{"compound": "beta-manganese monoboride", "system": "under biaxial strain of +1.5% in the (010) plane, other dimensions fixed", "method": "SCAN", "DOS near EF (about ±0.2 eV) [states/eV per atom]": 0.240, "spin polarization P close to the Fermi level [%]": -29.40, "largest local spin magnetic moment μ_spin [Bohr magnetons]": 2.341}
{"compound": "Pt5InGe", "space_group": "P4/mmm", "method": "r²SCAN-L", "DOS near EF (about ±0.2 eV) [states/eV per atom]": 0.451}
{"compound": "CsCl-type PdAl", "system": "under biaxial strain of +1.6% in the (001) plane, other dimensions fixed", "method": "HSE06", "DOS near EF (about ±0.2 eV) [states/eV per atom]": 0.263, "⟨vF⟩ [10⁵ m/s]": 12.69, "energy relative to the unstrained structure [meV per atom]": 8.033, "mean in-plane stress (negative in compression) [GPa]": 5.287}
{"compound": "Fe4CoAl5", "space_group": "P4/mmm", "method": "N12", "DOS near EF (about ±0.2 eV) [states/eV per atom]": 0.970, "spin polarization P close to the Fermi level [%]": -62.81, "largest local spin magnetic moment μ_spin [Bohr magnetons]": 0.614}
{"compound": "HfTiPd2Ge4", "space_group": "P4mm", "system": "in the HfTiNi2Ge4 lattice", "method": "r²SCAN", "DOS near EF (about ±0.2 eV) [states/eV per atom]": 0.487, "polycrystalline shear modulus in the Voigt-Reuss-Hill approximation [GPa]": 86.46, "VRH Young's modulus [GPa]": 224.3, "elastic tensor component C11 [GPa]": 276.1, "elastic tensor component C12 [GPa]": 170.4, "elastic tensor component C13 [GPa]": 127.7}
{"compound": "CoPdGe2Si2", "space_group": "R-3m", "method": "r²SCAN", "DOS near EF (about ±0.2 eV) [states/eV per atom]": 0.221}
{"compound": "Pb2GeSiP4", "space_group": "I-4", "system": "in the Hg2GeSiP4 lattice", "method": "optB88-vdW", "DOS near EF (about ±0.2 eV) [states/eV per atom]": 0.261}
{"compound": "Ru3Mo4", "space_group": "I4/mmm", "method": "HSE06", "DOS near EF (about ±0.2 eV) [states/eV per atom]": 0.800}
{"compound": "HfPt3Si4", "space_group": "Pm", "method": "PBEsol", "DOS near EF (about ±0.2 eV) [states/eV per atom]": 0.345}
{"compound": "Ba3Ag3AuIn2", "space_group": "Cm", "method": "r²SCAN", "DOS near EF (about ±0.2 eV) [states/eV per atom]": 0.635}
{"compound": "neptunium", "space_group": "P4/nmm", "method": "PBEsol+SOC", "DOS near EF (about ±0.2 eV) [states/eV per atom]": 2.352, "⟨vF⟩ [10⁵ m/s]": 1.794}
{"compound": "TiReFe4", "space_group": "F-43m", "method": "vdW-DF2", "DOS near EF (about ±0.2 eV) [states/eV per atom]": 1.681, "spin polarization P close to the Fermi level [%]": 2.71, "largest local spin magnetic moment μ_spin [Bohr magnetons]": 1.399}
{"compound": "Ag2IrCl6", "space_group": "R-3", "method": "r²SCAN+D3(BJ)", "DOS near EF (about ±0.2 eV) [states/eV per atom]": 0.971, "polycrystalline shear modulus in the Voigt-Reuss-Hill approximation [GPa]": 9.16, "VRH Young's modulus [GPa]": 24.27, "elastic tensor component C11 [GPa]": 50.90, "elastic tensor component C12 [GPa]": 32.16, "elastic tensor component C13 [GPa]": 10.60}
{"compound": "LaW2Si2C", "space_group": "P4/mmm", "method": "r²SCAN", "DOS near EF (about ±0.2 eV) [states/eV per atom]": 0.368}
{"compound": "Ti5Si", "space_group": "P-62m", "system": "at 5 GPa", "method": "PBEsol", "DOS near EF (about ±0.2 eV) [states/eV per atom]": 1.062, "enthalpy difference with respect to the R32 structure [meV per atom]": 39.29}
{"compound": "Ba2PtCuZn6", "space_group": "Fm-3m", "method": "AM05", "remark": "doubtful", "DOS near EF (about ±0.2 eV) [states/eV per atom]": 0.631}
{"compound": "manganese aluminum", "space_group": "Pm-3m", "system": "uniaxially strained by -0.75% along [111]", "method": "PBEsol", "DOS near EF (about ±0.2 eV) [states/eV per atom]": 1.050, "⟨vF⟩ [10⁵ m/s]": 2.652, "spin polarization P close to the Fermi level [%]": -83.42, "largest local spin magnetic moment μ_spin [Bohr magnetons]": 1.845, "energy relative to the unstrained structure [meV per atom]": 0.646, "uniaxial normal stress (compression negative) [GPa]": -2.103, "measured": "unstrained MnAl (τ, P4/mmm): ordered moment = 1.94 μB (for Mn)"}
{"compound": "V3Ta2Al", "space_group": "P4/mmm", "method": "TM", "DOS near EF (about ±0.2 eV) [states/eV per atom]": 1.013}
{"compound": "Hg2MgTe3", "space_group": "I4/mmm", "method": "r²SCAN+D3(BJ)", "DOS near EF (about ±0.2 eV) [states/eV per atom]": 0.343}
{"compound": "Ba4SiGe3", "space_group": "Cm", "system": "+1.6% uniaxial strain along [010]", "method": "rev-vdW-DF2", "DOS near EF (about ±0.2 eV) [states/eV per atom]": 0.347}
{"compound": "B4N2PSb", "space_group": "Cm", "system": "under biaxial strain of -3% in the (100) plane, other dimensions fixed", "method": "GFN1-xTB (tight binding)", "DOS near EF (about ±0.2 eV) [states/eV per atom]": 0.081, "energy relative to the unstrained structure [meV per atom]": 29.13, "mean in-plane stress (negative in compression) [GPa]": -15.27}
{"compound": "BaMgIn3", "space_group": "I-4m2", "system": "uniaxially strained by -0.75% along [100]", "method": "PBEsol", "DOS near EF (about ±0.2 eV) [states/eV per atom]": 0.317, "energy relative to the unstrained structure [meV per atom]": 0.402, "uniaxial normal stress (compression negative) [GPa]": -0.459}
{"compound": "NbIrCoCu", "space_group": "F-43m", "method": "MS-PBEl", "DOS near EF (about ±0.2 eV) [states/eV per atom]": 0.345, "⟨vF⟩ [10⁵ m/s]": 2.894}
{"compound": "Hf3SiO", "space_group": "Cmcm", "system": "at 6 GPa", "method": "AM05", "DOS near EF (about ±0.2 eV) [states/eV per atom]": 0.299}